* (0 0 1) CoCa₂SbO₆ surface (No. 14), outermost layer 2 O, subsurface CoSb, from the bulk band edges: r2SCAN+U ionization potential 6.60 eV
* (10-14) Be₂BO₃F surface (No. 167), outermost layer O, subsurface Be, from the bulk band edges: r2SCAN ionization potential 8.53 eV
* (1 1 0) GaCuSiSe₄ surface (No. 82), outermost layer CuGaSe₂, subsurface SiSe₂, from the bulk band edges: HSE06 ionization potential 6.70 eV
* Ba2YTaO6 (Fm-3m), (100) surface, ending in YTaO4 over O, from the bulk band edges: r2SCAN ionization potential 5.50 eV
* (1 1 0) cubic antiperovskite Ca₃AsN surface, outermost layer a half-occupied layer of Ca, subsurface CaAsN, from the bulk band edges: r2SCAN (remark: The ionisation energy lies outside the usual range, so it may be wrong) ionization potential 1.73 eV
* (2 0 -1) Sn₂TeSe₃ surface (No. 6), outermost layer Se, subsurface Sn and Se, from the bulk band edges: r2SCAN+rVV10 ionization potential 5.67 eV
* Ba3Sr4O7 (Immm), (107) surface, ending in O over Ba3Sr4O5, from the bulk band edges: r2SCAN ionization potential 3.37 eV
* Ba4HfO6 (R-3c), (10-11) surface, ending in O over 2 Ba, from the bulk band edges: HSE06 ionization potential 3.86 eV
* (0 1 1) CuYSrSe₂S surface (No. 63), outermost layer Cu, subsurface Se, from the bulk band edges: r2SCAN ionization potential 5.45 eV
* (10-11) calcite calcium carbonate surface, outermost layer a half-occupied layer of CaO₂, subsurface CO, from the bulk band edges: HSE06 ionization potential 7.33 eV
* Sr4Hf3O10 (I4/mmm), (100) surface, ending in Sr4Hf3O10 over Sr4Hf3O10, from the bulk band edges: r2SCAN ionization potential 4.71 eV
* Ag2SiS3 (P21/c), (001) surface, ending in half a plane of Ag over 2 S, Ag, S, 2 Si, S, Ag, 2 S, 2 Ag and 2 S, from the bulk band edges: r2SCAN ionization potential 5.65 eV